DFT results

the study of a defect (r2SCAN, along one configuration coordinate) predicts that Fe at the Si position (Fe_Si) in silicon dioxide (SiO2) (Ibam, no. 72) has a FWHM of the defect emission band at 300 K of 0.85 eV and a defect electron-phonon coupling strength (Huang-Rhys S) of 11.4. the study of a defect (r2SCAN, along one configuration coordinate) predicts that Cu on Zn's site in CdZnSi2P4 (I-4) has a FWHM of the defect emission band at 300 K of 0.16 eV. the study of a defect (r2SCAN, along one configuration coordinate) predicts that Sn at the Ti position (Sn_Ti) in Pb3TiO5 (P21, no. 4) has a FWHM of the defect emission band at 300 K of 0.56 eV and a defect electron-phonon coupling strength (Huang-Rhys S) of 23.1. the study of a defect (r2SCAN, along one configuration coordinate) predicts that Hf at the Ta position (Hf_Ta) in wolframite-type scandium orthotantalate has a FWHM of the defect emission band at 300 K of 0.67 eV and a defect electron-phonon coupling strength (Huang-Rhys S) of 21.6. the study of a defect (r2SCAN, along one configuration coordinate) predicts that Sn at the Te position (Sn_Te) in Ag2CdSiTeS3 (Cm, no. 8) has a FWHM of the defect emission band at 300 K of 0.31 eV and a defect electron-phonon coupling strength (Huang-Rhys S) of 13.2. the study of a defect (r2SCAN+rVV10, along one configuration coordinate) gives As at the Te position (As_Te) in ordered Mg0.25Cd0.75Te (P-43m, no. 215) a FWHM of the defect emission band at 300 K of 0.32 eV and a defect electron-phonon coupling strength (Huang-Rhys S) of 16.2. the study of a defect (r2SCAN+rVV10, along one configuration coordinate) gives V on In's site in CdInPS (R3m) a FWHM of the defect emission band at 300 K of 0.28 eV and a defect electron-phonon coupling strength (Huang-Rhys S) of 6.8. the study of a defect (r2SCAN, along one configuration coordinate) predicts that Mn at the In position (Mn_In) in stannite CuZn2InS4 (I-42m, no. 121) has a FWHM of the defect emission band at 300 K of 0.18 eV. the study of a defect (r2SCAN+rVV10, along one configuration coordinate) predicts that Sb at the S position (Sb_S) in cinnabar (mercuric sulfide) (P3221, no. 154) has a FWHM of the defect emission band at 300 K of 0.33 eV and a defect electron-phonon coupling strength (Huang-Rhys S) of 21.9. the study of a defect (r2SCAN, along one configuration coordinate) predicts that Mn on Si's site in Zn2SiO4 (R-3) has a FWHM of the defect emission band at 300 K of 0.68 eV and a defect electron-phonon coupling strength (Huang-Rhys S) of 15.5. the study of a defect (r2SCAN, along one configuration coordinate) predicts that Ag at the Zn position (Ag_Zn) in Zn2WO4 (C2/c, no. 15) has a FWHM of the defect emission band at 300 K of 0.39 eV and a defect electron-phonon coupling strength (Huang-Rhys S) of 14.6. the study of a defect (r2SCAN+rVV10, along one configuration coordinate) predicts that P at the Se position (P_Se) in ordered Mg0.5Cd0.5Te0.25Se0.75 (C2, no. 5) has a FWHM of the defect emission band at 300 K of 0.35 eV and a defect electron-phonon coupling strength (Huang-Rhys S) of 14.9. the study of a defect (r2SCAN+rVV10, along one configuration coordinate) predicts that Tl on Cd's site in Cd2TeSe (P-4m2) has a FWHM of the defect emission band at 300 K of 0.34 eV and a defect electron-phonon coupling strength (Huang-Rhys S) of 26.1. the study of a defect (r2SCAN, along one configuration coordinate) gives Ag on Cd's site in MgCdSi2P4 (I-4) a FWHM of the defect emission band at 300 K of 0.21 eV and a defect electron-phonon coupling strength (Huang-Rhys S) of 3.2. the study of a defect (r2SCAN+rVV10, along one configuration coordinate) gives Bi at the Se position (Bi_Se) in ordered MgSe0.75S0.25 (R3m, no. 160) a FWHM of the defect emission band at 300 K of 0.42 eV and a defect electron-phonon coupling strength (Huang-Rhys S) of 17.4. the study of a defect (r2SCAN, along one configuration coordinate) predicts that Ca on Y's site in YAl7N8 (Cm) has a FWHM of the defect emission band at 300 K of 0.57 eV and a defect electron-phonon coupling strength (Huang-Rhys S) of 10.1. the study of a defect (r2SCAN, along one configuration coordinate) predicts that In at the Hf position (In_Hf) in ordered Hf0.75Ti0.25O2 (I-42m, no. 121) has a FWHM of the defect emission band at 300 K of 0.79 eV and a defect electron-phonon coupling strength (Huang-Rhys S) of 35.4. the study of a defect (r2SCAN, along one configuration coordinate) gives Pb at the Ta position (Pb_Ta) in ordered LiTa0.5Nb0.5O3 (R3, no. 146) a FWHM of the defect emission band at 300 K of 0.69 eV and a defect electron-phonon coupling strength (Huang-Rhys S) of 21.7. the study of a defect (r2SCAN, along one configuration coordinate) predicts that Mn at the Al position (Mn_Al) in S12A7 (Sr12Al14O33) (I-4, no. 82) has a FWHM of the defect emission band at 300 K of 0.83 eV and a defect electron-phonon coupling strength (Huang-Rhys S) of 20.5. the study of a defect (r2SCAN, along one configuration coordinate) predicts that La at the Hf position (La_Hf) in hafnium carbodiimide (Hf(CN2)2) (Pbcn, no. 60) has a FWHM of the defect emission band at 300 K of 0.56 eV and a defect electron-phonon coupling strength (Huang-Rhys S) of 10.8. the study of a defect (r2SCAN, along one configuration coordinate) gives Co at the Ga position (Co_Ga) in IGZO (ZnInGaO4) (R3m, no. 160) a FWHM of the defect emission band at 300 K of 0.63 eV and a defect electron-phonon coupling strength (Huang-Rhys S) of 21.8. the study of a defect (r2SCAN+rVV10, along one configuration coordinate) gives vanadium at the Se position in Au2(SeO3)2(SeO4) (Cmc21, no. 36) a FWHM of the defect emission band at 300 K of 0.39 eV and a defect electron-phonon coupling strength (Huang-Rhys S) of 12.1. the study of a defect (r2SCAN, along one configuration coordinate) gives Cs at the Mg position (Cs_Mg) in cubic magnesium dioxide a FWHM of the defect emission band at 300 K of 0.86 eV and a defect electron-phonon coupling strength (Huang-Rhys S) of 13.2. the study of a defect (r2SCAN+rVV10, along one configuration coordinate) predicts that Zr at the vanadium position (Zr_V) in β-vanadia (P21/m, no. 11) has a FWHM of the defect emission band at 300 K of 0.64 eV and a defect electron-phonon coupling strength (Huang-Rhys S) of 13.8. the study of a defect (r2SCAN, along one configuration coordinate) predicts that Hf at the vanadium position (Hf_V) in zircon-type scandium orthovanadate has a FWHM of the defect emission band at 300 K of 0.57 eV and a defect electron-phonon coupling strength (Huang-Rhys S) of 13.5. the study of a defect (r2SCAN, along one configuration coordinate) gives Bi at the Si position (Bi_Si) in AgCuHgSiSe4 (I-4, no. 82) a FWHM of the defect emission band at 300 K of 0.19 eV. the study of a defect (r2SCAN, along one configuration coordinate) predicts that vanadium at the In position in chalcopyrite AIS has a FWHM of the defect emission band at 300 K of 0.29 eV and a defect electron-phonon coupling strength (Huang-Rhys S) of 6.6. the study of a defect (r2SCAN, along one configuration coordinate) gives Ca at the Zr position (Ca_Zr) in orthorhombic perovskite lead zirconium oxide (Pbam, no. 55) a FWHM of the defect emission band at 300 K of 0.59 eV and a defect electron-phonon coupling strength (Huang-Rhys S) of 18.8. the study of a defect (r2SCAN, along one configuration coordinate) predicts that As at the Ti position (As_Ti) in ordered PbZr0.625Ti0.375O3 (Pm, no. 6) has a FWHM of the defect emission band at 300 K of 0.71 eV and a defect electron-phonon coupling strength (Huang-Rhys S) of 17.7. the study of a defect (r2SCAN, along one configuration coordinate) predicts that B at the N position (B_N) in Hf2(CN2)N2 (P-3m1, no. 164) has a FWHM of the defect emission band at 300 K of 0.59 eV and a defect electron-phonon coupling strength (Huang-Rhys S) of 9.6. the study of a defect (r2SCAN+rVV10, along one configuration coordinate) predicts that Na on Cd's site in MgCdSe2 (P-4m2) has a FWHM of the defect emission band at 300 K of 0.36 eV and a defect electron-phonon coupling strength (Huang-Rhys S) of 16.6. the study of a defect (r2SCAN+rVV10, along one configuration coordinate) predicts that Ag at the Cd position (Ag_Cd) in ordered Cd0.2Zn0.8Te (P3m1, no. 156) has a FWHM of the defect emission band at 300 K of 0.23 eV and a defect electron-phonon coupling strength (Huang-Rhys S) of 9.4.